Calculated properties

ScAlSb2 in P3m1
functional: PET-OMat-S (machine-learned potential)
G_VRH: 9.20 GPa
polycrystalline Young's modulus (Hill): 25.74 GPa
C11: 55.14 GPa
C12: 30.24 GPa
C13: 35.35 GPa
C33: 76.63 GPa

Co5Ni3SiGe3 in P3m1
functional: PET-OMat-S (machine-learned potential)
G_VRH: 32.04 GPa
polycrystalline Young's modulus (Hill): 90.28 GPa
C11: 279.3 GPa
C12: 223.7 GPa
C13: 115.7 GPa
C33: 159.7 GPa

YScInN3 in Cmmm
functional: PET-OMat-S+D3(BJ) (machine-learned potential)
G_VRH: 111.4 GPa
polycrystalline Young's modulus (Hill): 273.7 GPa
highest zone-center phonon frequency of the computed cell: 581.6 cm-1
energy difference ΔE with respect to the I4mm ordered configuration: 7.149 meV/atom
Poisson's ratio from the Hill-averaged bulk and shear moduli: 0.229
longitudinal sound speed in the polycrystalline material: 7.117 km/s

wurtzite ZnTe in P63mc
functional: PET-MAD-S 1.6 (machine-learned potential)
G_VRH: 24.05 GPa
polycrystalline Young's modulus (Hill): 61.63 GPa
C11: 81.39 GPa
C12: 33.20 GPa
C13: 24.53 GPa
C33: 95.07 GPa
expt.: ZnTe (F-43m): shear modulus = 23.5 GPa, Young's modulus = 61.3 GPa (bulk sample, nanoindentation)